{"compound": "cubic yttrium oxide", "system": "nitrogen-for-oxygen substitution, lowest-energy configuration for each charge state", "method": "r²SCAN", "remark": "not checked against measurements", "relaxation volume at charge +2, Fermi level at the top of the valence band [Å3]": 5.3, "charge-state +2 relaxation volume, Fermi level pinned to the conduction band edge [Å3]": 14.0}
{"compound": "an adatom of Ti on free-standing monolayer 1T-PtS2", "method": "r²SCAN+rVV10", "remark": "the same atoms are lower as another defect; one charge is never the lowest in HSE06 (negative U); such values missed their lab check", "(+1/0) level relative to the valence band maximum [eV]": 0.24, "donor ionization energy (+1/0) [eV]": 1.82, "defect level ε(+1/0) with respect to the vacuum level [eV]": -6.44}
{"compound": "Mo(CO)5 + SiH4 → MoH(SiH3)(CO)5 (gas phase, oxidative addition)", "method": "ωB97X-D3(BJ)", "remark": "a species has a lower, rearranged form", "ΔrS(298 K, 1 bar) [J/(mol K)]": -128.6, "ΔZPVE from reactants to products [kJ mol⁻¹]": 2.6}
{"compound": "pseudomorphic Ir on bare WC(0001), ending in W", "method": "RPBE", "remark": "the same calculation in r2SCAN+rVV10 missed its lab check on wetting", "differential formation energy per atom of monolayer 1, unstrained bulk metal reference (wetting if negative) [eV]": -0.91, "layer-resolved formation energy per atom, ML 2, relative to unstrained bulk metal [eV]": 0.54, "layer-resolved formation energy per atom, ML 3, relative to unstrained bulk metal [eV]": 0.13, "γ(1 ML/substrate) − γ(bare substrate), with μ_metal = E_bulk [J m⁻²]": -1.99, "monolayer binding energy per adatom, relative to atoms in vacuum, for the first ML (> 0 if bound) [eV]": 7.44}